First-principles data

vacancy of N beside a vacancy of N in free-standing monolayer h-BN
functional: hybrid DFT (HSE06)
remark: such values missed their lab check
transition level above valence band (+2/+1): -1.17 eV
transition level relative to the vacuum level (+2/+1): -7.74 eV
transition level above valence band (+1/0): 0.70 eV
transition level relative to the vacuum level (+1/0): -5.87 eV
transition level above valence band (0/-1): 4.48 eV
transition level relative to the vacuum level (0/-1): -2.09 eV

ScAl7N8 (Cm), Na_Al, an ordered alloy, on the 2a site with 4 N neighbours at a mean 1.91 Å
functional: r²SCAN with HSE06 band edges + a polaron self-interaction correction
remark: a lower state may be missing; such peaks were too low in GaN
emission peak if radiative (electron capture at charge -1): 2.58 eV

a free-standing (101) film of 6 cation layers cut from tetragonal (P42/nmc) HfO2, indexed on a 3.6 × 3.6 × 5.2 Å cell, bare, doped with 1 Be for Hf and 1 O vacancy per 45 Å² cell, dopants in the outermost cation layer
functional: r²SCAN on r²SCAN+rVV10 geometries
remark: not checked against measurements; the doped film is only metastable
solution energy (taking up wurtzite BeO and giving off monoclinic HfO2): 0.859 eV per Be
change on doping in the vacuum-level step (face near the dopants minus far face): 0.08 eV

IrAl (Pm-3m), unsupported 3.14-nm-thick nanosheet with (100) faces, made, 21 atomic layers, both faces Al-terminated
functional: PBEsol on rescaled r²SCAN geometries
largest atomic magnetic moment: 0.11 μB
lowest atomic magnetic moment (negative if opposed to the largest): 0.00 μB
net sum of the atomic magnetic moments (per 21-atom cell): 0.46 μB

cubic diamond (C), O_C–Vac_C complex, charge -2, spin 1, about Cs symmetry, nucleus: C with 3 C at 1.49 to 1.50 Å, 2.69 Å from the atom with the most spin, mean of 2 alike
functional: PBEsol on HSE06 geometries
isotropic ¹³C hyperfine coupling a: 116 MHz
axial ¹³C hyperfine coupling b (A∥ = a + 2b): 24.5 MHz
net spin on the atom (in its Voronoi cell): 0.469 electrons

β-Si3N4, Al_Si, charge 0, spin 1/2, about Cs symmetry, nucleus: Si with 4 N at 1.73 to 1.74 Å, 4.25 Å from the atom with the most spin, mean of 2 alike
functional: r²SCAN on HSE06 geometries
remark: the isotropic part lacks core polarization
isotropic ²⁹Si hyperfine coupling a: 1.77 MHz
axial ²⁹Si hyperfine coupling b (A∥ = a + 2b): -0.13 MHz

CH2NC* → CH2* + CN* on Al/Rh-terminated RhAl(110)
functional: RPBE//rev-vdW-DF2
remark: not checked against measurements
reaction energy (each species adsorbed separately): -0.02 eV

perovskite-phase CaHfO3, (110) film at 0% biaxial strain, space group P-1, pseudocubic axes a ≤ b, single domain at 0 K and fixed strain
functional: DFT (LDA)
remark: not checked against measurements
mean static permittivity: 30.7
static permittivity normal to the film: 35.0
static permittivity along a: 43.4
static permittivity along b: 24.5
static permittivity along c: 24.1

abstraction TS for MoO2Cl2(g) + SiCl3(g) → MoO2Cl(g) + SiCl4(g), doublet path
functional: ωB97X-D3(BJ)
Mo-Cl distance (breaking bond): 2.37 Å
Mo-Cl Mayer bond order (breaking bond): 0.72
Si-Cl distance (forming bond): 2.50 Å
Si-Cl Mayer bond order (forming bond): 0.46

aqueous cleavage of the Si-O bond of Si(CH3)3-OSi(OH)3 (a cluster model of a silylated oxide or low-k film) by F⁻, 3 further explicit waters, etchant at 1 mol/L, associative path
functional: PBE0-D3(BJ)/SMD//B3LYP-D4
remark: this method missed its lab check; the change with temperature is unreliable
log10 of the Eyring rate per bond in s⁻¹ (80 °C, 1 mol/L of etchant): -3.5

adsorbate-free Ru (0001) facet, surface Ru atom (bonded to H and 9 Ru, and to Si of the adsorbate; 0.1 Å above the adsorbate-free surface's top heavy atom; one of 4 alike) beside reacted Si2H6 (split into H2Si2 (on Ru) and 4 × H (on Ru)), coverage 0.99 per nm²
functional: r²SCAN+rVV10
remark: other products may be lower
bond length Ru-H: 1.80 Å
shortest bond length Ru-Ru: 2.62 Å
longest bond length Ru-Ru: 2.83 Å
bond length Ru-Si (to the adsorbate): 2.36 Å

neutral Ar atom interacting with a neutral Sc atom in vacuum, lowest electronic state found, positive if the Sc end is positive
functional: scalar-relativistic r²SCAN
dipole moment (1.1 Å apart): -0.01 D
dipole moment (1.2 Å apart): 0.36 D
dipole moment (1.3 Å apart): 0.57 D
dipole moment (1.4 Å apart): 0.39 D
dipole moment (1.5 Å apart): -0.02 D
dipole moment (1.6 Å apart): -0.57 D

O transfer from adsorbed cyclo[CH(O)CH2CH2CHCHCH2CH2CH] to the Ir(111) surface to form adsorbed cod, cod: 1,5-cyclooctadiene
functional: harmonic transition-state theory on RPBE//rev-vdW-DF2
log10 of the forward rate constant in s⁻¹ (200 °C): 3.0
log10 of the forward rate constant in s⁻¹ (300 °C): 4.8
log10 of the forward rate constant in s⁻¹ (400 °C): 6.1
log10 of the backward rate constant in s⁻¹ (300 °C, per site at unit coverages): 1.7

the reaction SiH2I* → SiH2* + I* on Si-terminated TaSi2(10-12)
functional: harmonic transition-state theory on RPBE//rev-vdW-DF2
remark: the surface itself rearranges
log10 of the backward rate constant in s⁻¹ (300 °C, per site at unit coverages): 7.7

amorphous SiO2 surface with an OH density of 4.1 nm⁻², MoF6 adsorbed on a full inhibitor layer of trimethoxy(propyl)silane (bound by Si(nPr)(OMe)3 + H* → SiC5H13O2* + CH4O; 2.8 per nm²), 1.45 nm² cell
functional: r²SCAN+rVV10
remark: one patch of a glass that a learned potential made; the slab has a lower form
shortest distance from the molecule's F to an inhibitor's H: 2.46 Å
height of the precursor's Mo above the undisturbed layer's top heavy atom: 1.2 Å
net Bader charge of the adsorbed molecule: -0.07 e

amorphous phase of In-Ga-Zn-O with 1:1:4 cation stoichiometry, O atom (bonded to 1 Ga and 3 Zn; 2.87 Å from the defect) at an O vacancy holding one H (charge +1; as H on metal; the missing O was bonded to 2 Ga and 1 Zn; nearest metals Zn at 1.9 Å, Ga at 1.9 Å, Ga at 1.9 Å, Ga at 3.2 Å and Ga at 3.4 Å)
functional: LAK on r²SCAN geometries
remark: such values missed their lab check; a learned potential made the glass
quadrupole coupling C_Q of ¹⁷O: -2.86 MHz